First-principles data

| crystal | system | functional | remark | result |
|---|---|---|---|---|
| α-cristobalite SiO2(101) with single silanols (one OH per surface Si) at 4.9 per nm² | reaction O-SiMe2(NMe2)* + H2O2 → O-SiMe(NMe2)(OMe)* + H2O (oxidant's insertion; following O-H* + SiMe2(NMe2)2 → O-SiMe2(NMe2)* + HNMe2; the grafted Si is bonded to one O of the surface), A = 1.63 nm² per surface cell | transition-state theory on ωB97M-V//r2SCAN+rVV10 | not checked against measurements; a structure isn't fully relaxed | log₁₀ of the rate of crossing the barrier from the gas, per free site, in s⁻¹, at p = 1 Torr and T = 100 °C -25.3; log₁₀ of the rate of crossing the barrier from the gas, per free site, in s⁻¹, at p = 1 Torr and T = 200 °C -19.6; log₁₀ of the rate of crossing the barrier from the gas, per free site, in s⁻¹, at p = 1 Torr and T = 300 °C -15.9; log₁₀ of the rate of crossing the barrier from the gas, per free site, in s⁻¹, at p = 1 Torr and T = 400 °C -13.2; log10 k (s⁻¹) for barrier crossing from the adsorbed state, 100 °C -22.0; log10 k (s⁻¹) for barrier crossing from the adsorbed state, 200 °C -14.7 |
| clean GaAs(001)-β2(2×4) | reaction H2O(g) → OH* + H* (dissociative adsorption) at the two atoms of one dimer (bare As and bare As), the dimer is a top one, 2.55 nm² cell | transition-state theory on HSE06-D3(BJ)//r2SCAN+rVV10 | r2SCAN+rVV10 missed its lab check on barriers | log₁₀ of the rate of crossing the barrier from the gas, per free site, in s⁻¹, at p = 1 Torr and T = 400 °C -13.4; log₁₀ of the rate of crossing the barrier from the gas, per free site, in s⁻¹, at p = 1 Torr and T = 550 °C -10.3; log₁₀ of the rate of crossing the barrier from the gas, per free site, in s⁻¹, at p = 1 Torr and T = 700 °C -8.2; log10 k (s⁻¹) for barrier crossing from the adsorbed state, 400 °C -8.8; log10 k (s⁻¹) for barrier crossing from the adsorbed state, 550 °C -4.7; log10 k (s⁻¹) for barrier crossing from the adsorbed state, 700 °C -1.9 |
| clean AlN(0001)-2×2 with Al adatoms | reaction C3H8(g) → CH(CH3)2* + H* (dissociative adsorption; CH(CH3)2 goes to the Al rest atom and H to the Al adatom) at an adatom and the nearest rest atom (bare Al and bare Al), 1.00 nm² cell | transition-state theory on RPBE//r2SCAN+rVV10 | r2SCAN+rVV10 missed its lab check on barriers | log₁₀ of the rate of crossing the barrier from the gas, per free site, in s⁻¹, at p = 1 Torr and T = 1100 °C -3.9; log₁₀ of the rate of crossing the barrier from the gas, per free site, in s⁻¹, at p = 1 Torr and T = 1350 °C -2.9; log₁₀ of the rate of crossing the barrier from the gas, per free site, in s⁻¹, at p = 1 Torr and T = 1600 °C -2.1 |
| H-covered 2×2 In0.5Ga0.5P(001) surface | reaction Zn(CH3)2(g) + H* → ZnCH3* + CH4(g) (exchange with a surface group; the molecule's C atom bonds to the surface group's H atom, and the rest of the molecule stays on the surface) at a surface P atom, 1 H/dimer, cell area 1.28 nm² | transition-state theory on HSE06-D3(BJ)//r2SCAN+rVV10 | not checked against measurements; one random arrangement of the alloy | log₁₀ of the rate of crossing the barrier from the gas, per free site, in s⁻¹, at p = 1 Torr and T = 400 °C 0.0; log₁₀ of the rate of crossing the barrier from the gas, per free site, in s⁻¹, at p = 1 Torr and T = 550 °C 0.4; log₁₀ of the rate of crossing the barrier from the gas, per free site, in s⁻¹, at p = 1 Torr and T = 700 °C 0.7; log10 k (s⁻¹) for barrier crossing from the adsorbed state, 400 °C 6.1; log10 k (s⁻¹) for barrier crossing from the adsorbed state, 550 °C 7.3; log10 k (s⁻¹) for barrier crossing from the adsorbed state, 700 °C 8.2 |
| clean GaN(10-10) surface | etch step CH3Cl(g) → CH3 (on 1 N) + Cl (on 1 Ga) (CH3Cl breaking its C-Cl bond), simulation cell of 0.99 nm² | transition-state theory on rev-vdW-DF2//r2SCAN+rVV10 | not checked against measurements | base-10 logarithm of the reaction rate in s⁻¹ per unoccupied site, starting from the gaseous reactant at 1 Torr and 250 °C -4.1; base-10 logarithm of the reaction rate in s⁻¹ per unoccupied site, starting from the gaseous reactant at 1 Torr and 600 °C -1.5; log₁₀ of the surface reaction rate constant k (s⁻¹) from the adsorbed state at 25 °C -10.0; log₁₀ of the surface reaction rate constant k (s⁻¹) from the adsorbed state at 250 °C -0.6; log₁₀ of the surface reaction rate constant k (s⁻¹) from the adsorbed state at 600 °C 4.4 |
| otherwise H-saturated Si(110) | reaction SiH2Cl2(g) → SiHCl2* + H* (dissociative adsorption) at two bonded surface atoms (bare Ge and bare Ge), A = 1.25 nm² per surface cell | transition-state theory on HSE06-D3(BJ)//r2SCAN+rVV10 with a CCSD(T) cluster correction | r2SCAN+rVV10 missed its lab check on barriers | log₁₀ of the rate of crossing the barrier from the gas, per free site, in s⁻¹, at p = 1 Torr and T = 400 °C -2.0; log₁₀ of the rate of crossing the barrier from the gas, per free site, in s⁻¹, at p = 1 Torr and T = 600 °C -1.2; log₁₀ of the rate of crossing the barrier from the gas, per free site, in s⁻¹, at p = 1 Torr and T = 800 °C -0.7; log₁₀ of the rate of crossing the barrier from the gas, per free site, in s⁻¹, at p = 1 Torr and T = 1000 °C -0.3; log10 k (s⁻¹) for barrier crossing from the adsorbed state, 400 °C 5.9; log10 k (s⁻¹) for barrier crossing from the adsorbed state, 600 °C 7.2 |
| H-covered Ge(001)-2×1 | reaction GaCl3(g) + H* → GaCl2* + HCl(g) (exchange with a surface group; the two bonds swap partners) at a surface Ge atom, 2.56 nm² cell | transition-state theory on ωB97M-V//r2SCAN+rVV10 | not checked against measurements; a lower path may exist | log₁₀ of the rate of crossing the barrier from the gas, per free site, in s⁻¹, at p = 1 Torr and T = 300 °C -3.3; log₁₀ of the rate of crossing the barrier from the gas, per free site, in s⁻¹, at p = 1 Torr and T = 400 °C -2.5; log₁₀ of the rate of crossing the barrier from the gas, per free site, in s⁻¹, at p = 1 Torr and T = 500 °C -1.8; log10 k (s⁻¹) for barrier crossing from the adsorbed state, 300 °C 1.2; log10 k (s⁻¹) for barrier crossing from the adsorbed state, 400 °C 3.0; log10 k (s⁻¹) for barrier crossing from the adsorbed state, 500 °C 4.4 |
| otherwise H-terminated Ge(001)-(2×1) | reaction GeH4(g) → GeH3* + H* (dissociative adsorption; GeH3 goes to the Ge atom and H to the Sn atom) at the two atoms of one dimer (bare Ge and bare Sn), A = 2.56 nm² per surface cell | transition-state theory on HSE06-D3(BJ)//r2SCAN+rVV10 | r2SCAN+rVV10 missed its lab check on barriers | log₁₀ of the rate of crossing the barrier from the gas, per free site, in s⁻¹, at p = 1 Torr and T = 300 °C -2.4; log₁₀ of the rate of crossing the barrier from the gas, per free site, in s⁻¹, at p = 1 Torr and T = 400 °C -1.6; log₁₀ of the rate of crossing the barrier from the gas, per free site, in s⁻¹, at p = 1 Torr and T = 500 °C -1.0; log10 k (s⁻¹) for barrier crossing from the adsorbed state, 300 °C 3.3; log10 k (s⁻¹) for barrier crossing from the adsorbed state, 400 °C 4.7; log10 k (s⁻¹) for barrier crossing from the adsorbed state, 500 °C 5.7 |
| H-terminated Si(111) with one H per top-layer Si atom | etch step (*Si)SiH2F + HCl(g) → *SiH + SiH2ClF(g) (HCl breaking the last Si-Si back bond), surface area of 1.15 nm² per cell | transition-state theory on r2SCAN+rVV10 | this method missed its lab check on barriers | log10 of the rate per vacant site in s⁻¹ for barrier crossing from the gas phase, 1 Torr and 25 °C -14.4; log10 of the rate per vacant site in s⁻¹ for barrier crossing from the gas phase, 1 Torr and 250 °C -7.3; log10 of the rate per vacant site in s⁻¹ for barrier crossing from the gas phase, 1 Torr and 600 °C -3.4; log10 k (k in s⁻¹) at 25 °C, starting from the adsorbed state -8.1; log10 k (k in s⁻¹) at 250 °C, starting from the adsorbed state 0.2 |
| clean Si(001)-2×1 with a single Ga atom immediately beneath the site | reaction PH3(g) → PH2* + H* (dissociative adsorption) at the two atoms of one dimer (bare Si and bare Si), A = 2.36 nm² per surface cell | transition-state theory on RPBE//r2SCAN+rVV10 | r2SCAN+rVV10 missed its lab check on barriers | log₁₀ of the rate of crossing the barrier from the gas, per free site, in s⁻¹, at p = 1 Torr and T = 600 °C 2.1; log₁₀ of the rate of crossing the barrier from the gas, per free site, in s⁻¹, at p = 1 Torr and T = 800 °C 2.2; log₁₀ of the rate of crossing the barrier from the gas, per free site, in s⁻¹, at p = 1 Torr and T = 1000 °C 2.3 |
| bare tetragonal SrTiO3(001), TiO2-ended | etch step *Ti + *OH + HCl(g) → *Ti-Cl + H2O(g) (HCl turning OH into H2O, with its Cl going to Ti; once the site has reacted with 1 HCl), 1.21 nm² cell | transition-state theory on RPBE//r2SCAN+rVV10 | not checked against measurements; a barrierless path may exist; the barrier may be largely the molecule's release from another site; the products lie above the transition state | log10 of the rate per vacant site in s⁻¹ for barrier crossing from the gas phase, 1 Torr and 600 °C 2.3; log10 k (k in s⁻¹) at 25 °C, starting from the adsorbed state 6.8; log10 k (k in s⁻¹) at 250 °C, starting from the adsorbed state 9.5; log10 k (k in s⁻¹) at 600 °C, starting from the adsorbed state 10.9 |
| (0001)-oriented α-Al2O3 with a hydroxylated surface, 15.3 bridge-bonded OH per nm² | reaction O-H* + SiHCl3 → O-SiHCl2* + HCl (first ligand exchange), A = 1.37 nm² per surface cell | transition-state theory on rev-vdW-DF2//r2SCAN+rVV10 | r2SCAN+rVV10 missed its lab check on barriers | log₁₀ of the rate of crossing the barrier from the gas, per free site, in s⁻¹, at p = 1 Torr and T = 100 °C -1.7; log₁₀ of the rate of crossing the barrier from the gas, per free site, in s⁻¹, at p = 1 Torr and T = 200 °C -1.2; log₁₀ of the rate of crossing the barrier from the gas, per free site, in s⁻¹, at p = 1 Torr and T = 300 °C -0.8; log₁₀ of the rate of crossing the barrier from the gas, per free site, in s⁻¹, at p = 1 Torr and T = 400 °C -0.6; log10 k (s⁻¹) for barrier crossing from the adsorbed state, 100 °C 4.8; log10 k (s⁻¹) for barrier crossing from the adsorbed state, 200 °C 6.3 |
| clean Si(001)-2×1, with one Sb atom in the nearest like top site that isn't bonded to the site | reaction Si2H6(g) → Si2H5* + H* (dissociative adsorption) at the two atoms of one dimer (bare Si and bare Si), 2.36 nm² cell | transition-state theory on r2SCAN+rVV10 | this method missed its lab check on barriers | log₁₀ of the rate of crossing the barrier from the gas, per free site, in s⁻¹, at p = 1 Torr and T = 400 °C 3.9; log₁₀ of the rate of crossing the barrier from the gas, per free site, in s⁻¹, at p = 1 Torr and T = 600 °C 3.3; log₁₀ of the rate of crossing the barrier from the gas, per free site, in s⁻¹, at p = 1 Torr and T = 800 °C 3.0; log₁₀ of the rate of crossing the barrier from the gas, per free site, in s⁻¹, at p = 1 Torr and T = 1000 °C 2.8; log10 k (s⁻¹) for barrier crossing from the adsorbed state, 400 °C 10.5; log10 k (s⁻¹) for barrier crossing from the adsorbed state, 600 °C 10.7 |
| clean w-ZnO(10-10) | etch step CH3F(g) → CH3 (on 1 O) + F (on 2 Zn) (CH3F breaking its C-F bond), simulation cell of 1.34 nm² | transition-state theory on r2SCAN+rVV10 | not checked against measurements | base-10 logarithm of the reaction rate in s⁻¹ per unoccupied site, starting from the gaseous reactant at 1 Torr and 250 °C -8.8; base-10 logarithm of the reaction rate in s⁻¹ per unoccupied site, starting from the gaseous reactant at 1 Torr and 600 °C -4.0; log₁₀ of the surface reaction rate constant k (s⁻¹) from the adsorbed state at 25 °C -17.6; log₁₀ of the surface reaction rate constant k (s⁻¹) from the adsorbed state at 250 °C -4.8; log₁₀ of the surface reaction rate constant k (s⁻¹) from the adsorbed state at 600 °C 2.0 |
| Si0.25Ge0.75(001)-(2×1), clean surface | reaction SiH3CH3(g) → SiH2CH3* + H* (dissociative adsorption) at the two atoms of one dimer (bare Si and bare Si), A = 2.51 nm² per surface cell | transition-state theory on rev-vdW-DF2//r2SCAN+rVV10 | r2SCAN+rVV10 missed its lab check on barriers; one random arrangement of the alloy | log₁₀ of the rate of crossing the barrier from the gas, per free site, in s⁻¹, at p = 1 Torr and T = 300 °C 2.1; log₁₀ of the rate of crossing the barrier from the gas, per free site, in s⁻¹, at p = 1 Torr and T = 400 °C 2.0; log₁₀ of the rate of crossing the barrier from the gas, per free site, in s⁻¹, at p = 1 Torr and T = 500 °C 2.0; log10 k (s⁻¹) for barrier crossing from the adsorbed state, 300 °C 9.2; log10 k (s⁻¹) for barrier crossing from the adsorbed state, 400 °C 9.7; log10 k (s⁻¹) for barrier crossing from the adsorbed state, 500 °C 10.0 |
| fluorinated m-HfO2(-111) with 18.3 F/nm² | ligand transfer F* + GeCl4 → Cl* + GeFCl3, which hands Cl to a top Hf atom (originally bonded to 5 F and 3 O), surface area of 1.31 nm² per cell | transition-state theory on r2SCAN+rVV10 | this method missed its lab check on barriers; the products lie above the transition state; the starting site has a lower form; the surface is metastable, as it has a lower form | log10 of the rate per vacant site in s⁻¹ for barrier crossing from the gas phase, 1 Torr and 150 °C -7.3; log10 of the rate per vacant site in s⁻¹ for barrier crossing from the gas phase, 1 Torr and 250 °C -5.8; log10 of the rate per vacant site in s⁻¹ for barrier crossing from the gas phase, 1 Torr and 350 °C -4.8; log10 k (k in s⁻¹) at 150 °C, starting from the adsorbed state -1.3; log10 k (k in s⁻¹) at 250 °C, starting from the adsorbed state 1.1; log10 k (k in s⁻¹) at 350 °C, starting from the adsorbed state 2.7 |
| β-Si3N4 (0001) surface with NH2 and NH densities of 6.0 and 6.0 nm⁻², respectively | reaction N-InMe2* + NH3 → N-InMe(NH2)* + CH4 (co-reactant's ligand exchange; following N-H* + InMe3 → N-InMe2* + CH4; the grafted In is bonded to one N and two NH2 of the surface), A = 1.50 nm² per surface cell | transition-state theory on rev-vdW-DF2//r2SCAN+rVV10 | r2SCAN+rVV10 missed its lab check on barriers | log₁₀ of the rate of crossing the barrier from the gas, per free site, in s⁻¹, at p = 1 Torr and T = 100 °C -9.2; log₁₀ of the rate of crossing the barrier from the gas, per free site, in s⁻¹, at p = 1 Torr and T = 200 °C -6.7; log₁₀ of the rate of crossing the barrier from the gas, per free site, in s⁻¹, at p = 1 Torr and T = 300 °C -5.1; log₁₀ of the rate of crossing the barrier from the gas, per free site, in s⁻¹, at p = 1 Torr and T = 400 °C -3.9; log10 k (s⁻¹) for barrier crossing from the adsorbed state, 100 °C -3.4; log10 k (s⁻¹) for barrier crossing from the adsorbed state, 200 °C -0.1 |
| hydroxylated rutile SnO2(110) (4.7 terminal OH nm⁻², 4.7 bridging OH nm⁻²) | reaction (O)2Sn(NMe2)2* + H2O → (O)2Sn(NMe2)(OH)* + HNMe2 (co-reactant's ligand exchange; following O-H* + Sn(NMe2)4 → O-Sn(NMe2)3* + HNMe2 and then O-H* + O-Sn(NMe2)3* → (O)2Sn(NMe2)2* + HNMe2; the grafted Sn is bonded to two O of the surface), A = 1.29 nm² per surface cell | transition-state theory on r2SCAN+rVV10 | this method missed its lab check on barriers; a lower path may exist; sensitive to the slab's thickness; the products lie above the transition state; the starting fragment isn't quite the equation's | log₁₀ of the rate of crossing the barrier from the gas, per free site, in s⁻¹, at p = 1 Torr and T = 200 °C 4.8; log₁₀ of the rate of crossing the barrier from the gas, per free site, in s⁻¹, at p = 1 Torr and T = 300 °C 4.2; log₁₀ of the rate of crossing the barrier from the gas, per free site, in s⁻¹, at p = 1 Torr and T = 400 °C 3.8; log10 k (s⁻¹) for barrier crossing from the adsorbed state, 100 °C 6.4; log10 k (s⁻¹) for barrier crossing from the adsorbed state, 200 °C 7.8; log10 k (s⁻¹) for barrier crossing from the adsorbed state, 300 °C 8.7 |
| hydrogen-covered silicon (001)-2×1 surface with a single subsurface phosphorus atom immediately under the reacting site | reaction Si3H8(g) + H* → SiH3* + Si2H6(g) (exchange with a surface group; the molecule's Si atom gives one of its own H atoms to the leaving group, and takes the surface's) at a surface Si atom, A = 2.36 nm² per surface cell | transition-state theory on r2SCAN+rVV10 | not checked against measurements; its electronic state is in doubt; other bonds change too | log₁₀ of the rate of crossing the barrier from the gas, per free site, in s⁻¹, at p = 1 Torr and T = 400 °C -7.6; log₁₀ of the rate of crossing the barrier from the gas, per free site, in s⁻¹, at p = 1 Torr and T = 600 °C -5.2; log₁₀ of the rate of crossing the barrier from the gas, per free site, in s⁻¹, at p = 1 Torr and T = 800 °C -3.7; log₁₀ of the rate of crossing the barrier from the gas, per free site, in s⁻¹, at p = 1 Torr and T = 1000 °C -2.7; log10 k (s⁻¹) for barrier crossing from the adsorbed state, 400 °C 1.8; log10 k (s⁻¹) for barrier crossing from the adsorbed state, 600 °C 4.6 |
| bare Ag(111) surface | etch step NF3(g) → F (on 3 Ag) + NF2 (near the surface, with no covalent bond to it) (NF3 breaking its N-F bond), surface area of 1.15 nm² per cell | transition-state theory on RPBE//r2SCAN+rVV10 | not checked against measurements; a structure isn't fully relaxed; the path was followed in a higher electronic state | log10 of the rate per vacant site in s⁻¹ for barrier crossing from the gas phase, 1 Torr and 25 °C -3.2; log10 of the rate per vacant site in s⁻¹ for barrier crossing from the gas phase, 1 Torr and 250 °C -0.3; log10 of the rate per vacant site in s⁻¹ for barrier crossing from the gas phase, 1 Torr and 600 °C 1.5 |
| monolayer MoS2 | etch step ClF3(g) → ClF2 (near the surface, with no covalent bond to it) + F (on 1 S), where the ClF2 is held as an anion (ClF3 breaking its Cl-F bond), 1.40 nm² cell | transition-state theory on r2SCAN+rVV10 | not checked against measurements | log10 of the rate per vacant site in s⁻¹ for barrier crossing from the gas phase, 1 Torr and 25 °C 1.0; log10 of the rate per vacant site in s⁻¹ for barrier crossing from the gas phase, 1 Torr and 250 °C 1.5; log10 of the rate per vacant site in s⁻¹ for barrier crossing from the gas phase, 1 Torr and 600 °C 2.0; log10 k (k in s⁻¹) at 25 °C, starting from the adsorbed state 6.2; log10 k (k in s⁻¹) at 250 °C, starting from the adsorbed state 9.0; log10 k (k in s⁻¹) at 600 °C, starting from the adsorbed state 10.5 |
| clean GaP(110) | reaction SiH4(g) → SiH3* + H* (dissociative adsorption; SiH3 goes to the P atom and H to the Ga atom) at two bonded surface atoms (bare Ga and bare P), 1.25 nm² cell | transition-state theory on rev-vdW-DF2//r2SCAN+rVV10 | r2SCAN+rVV10 missed its lab check on barriers | base-10 logarithm of the forward reaction rate (s⁻¹ per vacant site) for the gaseous reactant at 1 Torr and 400 °C -3.9; base-10 logarithm of the forward reaction rate (s⁻¹ per vacant site) for the gaseous reactant at 1 Torr and 550 °C -2.8; base-10 logarithm of the forward reaction rate (s⁻¹ per vacant site) for the gaseous reactant at 1 Torr and 700 °C -1.9; log10 k for the surface reaction of the adsorbed reactant (k in s⁻¹, 400 °C) 3.0; log10 k for the surface reaction of the adsorbed reactant (k in s⁻¹, 550 °C) 4.5; log10 k for the surface reaction of the adsorbed reactant (k in s⁻¹, 700 °C) 5.5 |
| clean Si0.75Ge0.25(001)-2×1, strained to the lattice of Si (−1.0%) | reaction SiH4(g) → SiH3* + H* (dissociative adsorption; SiH3 goes to the Ge atom and H to the Si atom) at the two atoms of one dimer (bare Si and bare Ge), 2.36 nm² cell | transition-state theory on rev-vdW-DF2//r2SCAN+rVV10 | r2SCAN+rVV10 missed its lab check on barriers; one random arrangement of the alloy | log₁₀ of the rate of crossing the barrier from the gas, per free site, in s⁻¹, at p = 1 Torr and T = 400 °C 1.7; log₁₀ of the rate of crossing the barrier from the gas, per free site, in s⁻¹, at p = 1 Torr and T = 600 °C 2.0; log₁₀ of the rate of crossing the barrier from the gas, per free site, in s⁻¹, at p = 1 Torr and T = 800 °C 2.3; log₁₀ of the rate of crossing the barrier from the gas, per free site, in s⁻¹, at p = 1 Torr and T = 1000 °C 2.5; log10 k (s⁻¹) for barrier crossing from the adsorbed state, 400 °C 8.9; log10 k (s⁻¹) for barrier crossing from the adsorbed state, 600 °C 9.7 |